DFT results

According to r2SCAN+rVV10, (0001)-oriented wurtzite Al0.75Y0.25N between short-circuited nitrogen-terminated NbN(111) electrodes (8-cation-plane alloy film, zigzag-chain minority-cation order, NbN (rock salt) strained to match, abrupt contacts, single-domain state, planes indexed from the contact P points away from) (remark: not checked against measurements; the electrode is strained by up to 7.4%; an electrode reconstructed) has a DOS at the Fermi level in cation layer 7 of 0.00036 per eV per cation and a DOS at the Fermi level in cation layer 8 of 0.0042 per eV per cation.
According to RPBE//rev-vdW-DF2, RhCl adsorbed on Rh(211) (remark: the same calculation in rev-vdW-DF2 missed its lab check) has a formation energy with Rh(s), HCl(g) and H2(g) as reference states of -0.76 eV.
At the RPBE//rev-vdW-DF2 level, the reaction Ru(cyclo[CCHCHCHCHCH])(chd)* → Ru(chd)* + cyclo[CCHCHCHCHCH]* on Ru(0001) precovered with 7.5 CO per nm² (1.59 nm² cell, chd: 1,3-cyclohexadiene) shows an activation energy (E_a) relative to the adsorbed reactant state of 0.91 eV and a reverse activation energy relative to the separately adsorbed products of 0.64 eV.
According to TASK on r2SCAN geometries, GaN (P63mc) with Be on 6.25% of the Ga sites (2.7×10²¹ cm⁻³) (periodic array of neutral dopants, at the undoped r2SCAN lattice, no spin-orbit coupling) (remark: not checked against measurements) has a doped-to-undoped band velocity ratio at the Fermi surface, corrected for supercell band folding of 0.95, a spectral weight of the unfolded band at the Fermi surface of 77 %, a contribution of beryllium orbitals to the band on the Fermi surface (FS) of 1.3 % and a projection of the pristine host band onto the atom the dopant replaces, at the Fermi surface of 1.5 %.
According to GGA-PBEsol, the step along [011] on the Al-ended (100) surface of NiAl in Pm-3m (unreconstructed, one layer high, from the vicinal (5 -1 1) surface with terraces 10.1 Å wide, lowest-energy edge termination in PBEsol at midway chemical potentials, whose least coordinated atom is Al with 7 neighbours, with 1 fewer Al atom per period than the crystal and its terraces would have, for the Ni atom with 8 neighbours within 2.98 Å) has a displacement Δz from the ideal bulk site along the outward normal of the vicinal surface of -0.19 Å, an average bond length change relative to bulk of -4.3 % and an occupied d-band center relative to the Fermi level of -1.88 eV.
At the transition-state theory on r2SCAN+rVV10 level, the reaction AlMe3 → C3H8Al* + H* (by C-H scission, on the surface's metal atoms; AlMe3 = trimethylaluminium) on bare TiN(100) surface (surface cell area 1.16 nm², p = 10 Pa) (remark: this method missed its lab check on sticking probabilities) shows an Arrhenius activation energy referenced to the adsorbed state at 250 °C of 1.75 eV, a log10 of the pre-exponential factor for the reaction from the adsorbed state in s⁻¹ at 250 °C of 12.8, a log10 of the first-order rate constant for reaction of the adsorbed species, in s⁻¹, at 250 °C of -4.1, a log10 of the rate constant of the reverse reaction in s⁻¹ at 250 °C of 5.8 and a log10 γ (γ = reaction probability per collision) at 250 °C of -3.6.
According to r2SCAN ΔSCF on r2SCAN+rVV10 geometries, a C atom (in C5H8O2; bonded to H and 2 C) of reacted acetylacetone (enol) (inserted into a surface Si-Si bond) on Si(100)-(2×1), with one OH and one H on each dimer, and every OH on the same side of the row (coverage 0.85 per nm²) (remark: other products may be lower) has a C 1s binding energy (referenced to the vacuum level of the adsorbate-free surface, calibrated to one measured line) of 288.60 eV.
According to LDA on rescaled PBEsol geometries, the [1-10]-oriented step edge on the (110) face of Ta (tantalum) in Im-3m (one atomic layer in height, derived from (7 7 -2) without reconstruction, steps separated by terraces of width 11.5 Å) (remark: such dipoles came out smaller than the few measured ones) has a step-induced dipole moment μ per edge repeat (μ > 0 lowers the work function) of 0.547 D.